Calculated properties

formula; space group; case; functional; computed band gap [eV]; lab value
As1 Ca1 O6 Sb1; P-31m; -; r²SCANh; 4.43; -
Cd1 Cr2 O6 V1; R3; +1% strain applied along the [11-20] axis; DFT (PBEsol); 0.00; -
tripotassium hexafluoroaluminate; Fm-3m; input cell with Fm-3m symmetry; GW (G₀W₀@PBE); 10.21; -
Au1 Pd5 Sn3; P6_3/mcm; -; HSE12; 0.00; -
Cd1 Pt1 Zn7; Fmm2; -; HSEsol; 0.00; -
Ba2TlPCl2; P-6m2; +1.5% biaxial strain in the (0001) plane; DFT (LDA); 0.44; -
AuAg2Sn3; P63/mmc; on the lattice of AuCu2Sn3; MS1; 0.00; -
hexagonal InGaO3; -; shear strain of +1.12% between the [11-20] and [0001] directions; DFT (PBEsol); 1.55; unstrained InGaO3 (β-Ga2O3 type, C2/m): band gap 3.3 eV (approximate)